{"formula": "Tl2SeCl6", "sg": "Fm-3m", "xc": "r2SCAN+rVV10", "ρ_calc [g/cm³]": 4.97, "E_hull (compound itself excluded from the hull) [meV atom⁻¹]": -31, "atomisation energy per atom [eV/atom]": 2.58}
{"formula": "niobium germanide (NbGe2)", "sg": "Fddd", "xc": "r2SCAN", "ρ_calc [g/cm³]": 8.08, "atomisation energy per atom [eV/atom]": 5.02, "total DOS at the Fermi energy [per eV per atom]": 0.337, "measured": "NbGe2 (CrSi2 type, P6222): density = 8.2 g/cm³ (x-ray density)"}
{"formula": "intermetallic RhZn", "sg": "Pm-3m", "xc": "r2SCAN", "minimum over directions of the r2SCAN phonon-limited resistivity ρ at 300 K [micro-ohm cm]": 4.70, "resistivity ratio of the least conductive to the most conductive direction at the r2SCAN level": 1, "r2SCAN electron-phonon resistivity at 77 K in the Ziman approximation [micro-ohm cm]": 0.84, "temperature coefficient of the phonon-limited resistivity at 300 K in r2SCAN [% per K]": 0.35, "Drude transport lifetime τtr at T = 300 K [fs]": 19.6, "plasma energy ħω_p (r2SCAN) [eV]": 7.30}
{"formula": "barium rhodium germanide (Ba3Rh2Ge2)", "sg": "I4/mmm", "xc": "r2SCAN", "mean atomic volume [Å³/atom]": 34.4}
{"formula": "LiClO4", "sg": "Pnma", "xc": "r2SCAN", "ρ_calc [g/cm³]": 2.50, "E_hull (compound itself excluded from the hull) [meV atom⁻¹]": 63, "atomisation energy per atom [eV/atom]": 3.02, "measured": "density = 2.428 g/cm³ (orthorhombic)"}
{"formula": "intermetallic PaScTc2", "sg": "Fm-3m", "xc": "r2SCAN", "total magnetic moment per atom [μB per atom]": 0.00}
{"formula": "Ca4GeS5", "sg": "I4/mmm", "xc": "HSE06", "total magnetic moment per atom [μB per atom]": 0.00}
{"formula": "rock-salt ScBi", "sg": "Fm-3m", "xc": "r2SCAN", "bulk resistivity at room temperature [micro-ohm cm]": 19.6}
{"formula": "rhodium bismuth arsenide (Rh6Bi2As3)", "sg": "P-6m2", "xc": "PBE", "mean atomic volume [Å³/atom]": 17.2}
{"formula": "copper indium tin telluride (CuInSnTe4)", "sg": "I-4", "xc": "r2SCAN+rVV10", "heat of formation [eV/atom]": -0.26}
{"formula": "CaPt2Al2", "sg": "P4/nmm", "xc": "r2SCAN+rVV10", "total magnetic moment per atom [μB per atom]": 0.00}
{"formula": "Ge3Ir2Se3", "sg": "R-3", "xc": "r2SCAN+rVV10", "max(me*, mh*) over all directions [m_0]": 0.53}
{"formula": "lithium bismuth telluride (LiBiTe2)", "sg": "Fdd2", "xc": "HSE06", "calculated band-gap energy [eV]": 0.93}
{"formula": "Na2RuONCl5", "sg": "Pmn21", "xc": "r2SCAN", "ρ_calc [g/cm³]": 2.62, "E_hull (compound itself excluded from the hull) [meV atom⁻¹]": 18, "atomisation energy per atom [eV/atom]": 3.47}
{"formula": "zirconium vanadium hydride (ZrV2H3)", "sg": "R-3", "xc": "r2SCAN", "mean atomic volume [Å³/atom]": 9.4}
{"formula": "barium platinum antimonide (BaPtSb)", "sg": "P-6m2", "xc": "r2SCAN", "minimum over directions of the r2SCAN phonon-limited resistivity ρ at 300 K [micro-ohm cm]": 30.21}
{"formula": "BaSnS2", "sg": "Cc", "xc": "HSE06", "calculated band-gap energy [eV]": 2.27, "measured": "BaSnS2 (monoclinic, P21/c): band gap = 2.4 eV"}
{"formula": "Zn2Mo3O8", "sg": "R3m", "xc": "r2SCAN", "heat of formation [eV/atom]": -1.95}
{"formula": "intermetallic ReBe5", "sg": "F-43m", "xc": "r2SCAN", "heat of formation [eV/atom]": -0.02}
{"formula": "NbC", "sg": "R-3m", "xc": "r2SCAN", "ρ_calc [g/cm³]": 7.49, "E_hull (compound itself excluded from the hull) [meV atom⁻¹]": 190, "atomisation energy per atom [eV/atom]": 7.47, "total DOS at the Fermi energy [per eV per atom]": 0.43, "measured": "NbC (B1, Fm-3m): cohesive energy = 1570 kJ/mol; NbC (face-centred cubic, Fm-3m): density = 7.82 g/cm³"}
{"formula": "RaAsS3", "sg": "P21/c", "xc": "r2SCAN+rVV10", "calculated band-gap energy [eV]": 2.61}
{"formula": "strontium lead hafnium oxide (SrPbHf2O6)", "sg": "Imm2", "xc": "a calculation of effective masses (r2SCAN on HSE06's structure, without spin-orbit coupling)", "mean hole effective mass mh* [m_0]": 2.27, "DOS effective mass of electrons mde [m_0]": 0.95, "m*e along the lightest axis [m_0]": 0.43, "effective electron mass mn* in the direction of largest mass [m_0]": 0.85, "vertical energy gap from the conduction band edge to the next band up [eV]": 1.78, "hole density-of-states effective mass [m_0]": 4.12}
{"formula": "lithium nickel chromium oxide (Li2NiCrO4)", "sg": "Cmmm", "xc": "r2SCAN+U", "mean atomic volume [Å³/atom]": 8.2}
{"formula": "MgIn2", "sg": "P-3m1", "xc": "r2SCAN", "e-ph-limited resistivity at 300 K, minimised over current direction [micro-ohm cm]": 10.92, "ratio of the largest to the smallest principal resistivity": 1.02, "r2SCAN electron-phonon resistivity at 77 K in the Ziman approximation [micro-ohm cm]": 2.47, "temperature coefficient of the phonon-limited resistivity at 300 K in r2SCAN [% per K]": 0.341, "τ_Drude (300 K, r2SCAN) [fs]": 5.9, "plasma energy ħω_p (r2SCAN) [eV]": 8.71}